{"compound": "amorphous indium zinc oxide with an atomic In:Zn ratio of 5:1", "system": "O atom (bonded to 3 In and 1 Zn; 2.52 Å from the defect) at interstitial H (charge -1; as H on metal; nearest metals In at 1.8 Å, In at 1.9 Å, In at 2.1 Å, Zn at 3.1 Å and In at 3.4 Å)", "method": "HSE06 on r2SCAN geometries", "remark": "such values missed their lab check; a learned potential made the glass; the structure isn't a minimum in HSE06; usually not the lowest form at this charge", "C_Q (e²qQ/h) of ¹⁷O [MHz]": 1.77}
{"compound": "amorphous oxide with a metal composition of In:Ga:Zn = 5:1:6", "system": "O atom (bonded to 2 In, 1 Ga and 1 Zn; 2.64 Å from the defect) at an O vacancy (charge 0; the missing O was bonded to 1 In, 1 Ga and 2 Zn; nearest metals Ga at 1.4 Å, Zn at 1.6 Å, Zn at 1.7 Å, In at 2.7 Å and Zn at 3.3 Å)", "method": "LAK on r2SCAN geometries", "remark": "such values missed their lab check; a learned potential made the glass", "C_Q (e²qQ/h) of ¹⁷O [MHz]": 3.28}
{"compound": "amorphous indium zinc oxide with an atomic In:Zn ratio of 1:5", "system": "O atom (bonded to 1 In and 3 Zn; to 2 In and 2 Zn without the defect; 1.85 Å from the defect) at interstitial H (charge -1; as a hydroxyl; nearest metals Zn at 2.3 Å, Zn at 2.5 Å, Zn at 2.5 Å, Zn at 2.5 Å and In at 2.8 Å)", "method": "HSE06 on r2SCAN geometries", "remark": "such values missed their lab check; a learned potential made the glass; it may ionize in a larger cell; metals trap two of the electrons, and in HSE06 such forms are almost never as stable as charge +1; includes a lasting rearrangement of the glass", "C_Q (e²qQ/h) of ¹⁷O [MHz]": 2.89}
{"compound": "amorphous oxide with a metal composition of In:Ga:Zn = 1:1:2", "system": "O atom (bonded to 1 In, 1 Ga and 2 Zn; 3.81 Å from the defect) at interstitial H (charge -1; as a hydroxyl; nearest metals Zn at 2.4 Å, Zn at 2.5 Å, Zn at 2.6 Å, Zn at 2.7 Å and In at 2.8 Å)", "method": "DFT-r2SCAN", "remark": "such values missed their lab check; a learned potential made the glass; it may ionize in a larger cell; metals trap two of the electrons, and in HSE06 such forms are almost never as stable as charge +1", "C_Q (e²qQ/h) of ¹⁷O [MHz]": -2.05, "electric field gradient asymmetry parameter": 0.38}
{"compound": "amorphous gallium zinc oxide with an atomic Ga:Zn ratio of 1:1", "system": "O atom (bonded to 2 Ga and 1 Zn at 1.84 to 1.95 Å), defect-free, melt-quenched sample 5", "method": "DFT-r2SCAN", "remark": "such values missed their lab check; a learned potential made the glass", "C_Q (e²qQ/h) of ¹⁷O [MHz]": 6.51, "electric field gradient asymmetry parameter": 0.24}
{"compound": "amorphous oxide with a metal composition of In:Ga:Zn = 1:1:4", "system": "O atom (bonded to 4 Zn; 3.47 Å from the defect) at interstitial H (charge -1; as H on metal; nearest metals Zn at 1.6 Å, Zn at 1.8 Å, Zn at 2.7 Å, Zn at 3.0 Å and Ga at 3.1 Å)", "method": "LAK on r2SCAN geometries", "remark": "such values missed their lab check; a learned potential made the glass; usually not the lowest form at this charge", "C_Q (e²qQ/h) of ¹⁷O [MHz]": 1.55}
{"compound": "amorphous Ga-Zn oxide (Ga:Zn = 2:1)", "system": "O atom (bonded to 2 Ga; 3.42 Å from the defect) at an O vacancy with one H 2.2 Å away (charge -1; as H on metal; the missing O was bonded to 2 Ga and 1 Zn; the metals nearest to the vacant site are Ga at 1.2 Å, Zn at 1.9 Å, Ga at 2.4 Å, Ga at 2.7 Å and Zn at 3.1 Å)", "method": "LAK on r2SCAN geometries", "remark": "such values missed their lab check; a learned potential made the glass; metals trap two of the electrons", "C_Q (e²qQ/h) of ¹⁷O [MHz]": 4.44}
{"compound": "amorphous oxide with a metal composition of In:Ga:Zn = 2:1:3", "system": "O atom (bonded to 1 In, 1 Ga and 1 Zn at 1.93 to 2.13 Å), defect-free, melt-quenched sample 3", "method": "DFT-r2SCAN", "remark": "such values missed their lab check; a learned potential made the glass", "C_Q (e²qQ/h) of ¹⁷O [MHz]": -2.88, "electric field gradient asymmetry parameter": 0.68}
{"compound": "amorphous oxide with a metal composition of In:Ga:Zn = 1:3:6", "system": "O atom (bonded to 1 In and 2 Ga; 3.53 Å from the defect) at an O vacancy holding one H (charge -1; as H on metal; the missing O was bonded to 1 In, 1 Ga and 2 Zn; nearest metals Zn at 1.9 Å, Zn at 2.0 Å, Ga at 2.0 Å, In at 2.2 Å and Zn at 2.8 Å)", "method": "HSE06 on r2SCAN geometries", "remark": "such values missed their lab check; a learned potential made the glass; it may ionize in a larger cell; metals trap two of the electrons, and in HSE06 such forms are almost never as stable as charge +1", "C_Q (e²qQ/h) of ¹⁷O [MHz]": 4.54}
{"compound": "amorphous In-Zn oxide (In:Zn = 2:1)", "system": "O atom (bonded to 3 In; 3.10 Å from the defect) at an O vacancy (charge 0; the missing O was bonded to 3 In and 1 Zn; nearest metals In at 1.6 Å, In at 2.1 Å, In at 2.4 Å, Zn at 2.7 Å and In at 3.7 Å)", "method": "HSE06 on r2SCAN geometries", "remark": "such values missed their lab check; a learned potential made the glass; it may ionize in a larger cell", "C_Q (e²qQ/h) of ¹⁷O [MHz]": 4.09}
{"compound": "amorphous indium gallium oxide with an atomic In:Ga ratio of 1:5", "system": "O atom (bonded to 1 In and 2 Ga; 2.38 Å from the defect) at interstitial H (charge -1; as H on metal; nearest metals Ga at 1.5 Å, In at 2.5 Å, Ga at 2.8 Å, Ga at 2.9 Å and Ga at 3.2 Å)", "method": "LAK on r2SCAN geometries", "remark": "such values missed their lab check; a learned potential made the glass; usually not the lowest form at this charge", "C_Q (e²qQ/h) of ¹⁷O [MHz]": -4.80}
{"compound": "amorphous In-Zn oxide (In:Zn = 1:2)", "system": "O atom (bonded to 3 In; 3.82 Å from the defect) at an O vacancy with one H 4.2 Å away (charge -1; as H on metal; the missing O was bonded to 2 In and 2 Zn; the metals nearest to the vacant site are In at 1.6 Å, Zn at 2.0 Å, Zn at 2.5 Å, In at 3.1 Å and Zn at 3.3 Å)", "method": "HSE06 on r2SCAN geometries", "remark": "such values missed their lab check; a learned potential made the glass; it may ionize in a larger cell; metals trap two of the electrons, and in HSE06 such forms are almost never as stable as charge +1; the sign means little, as η is near 1", "C_Q (e²qQ/h) of ¹⁷O [MHz]": 3.71}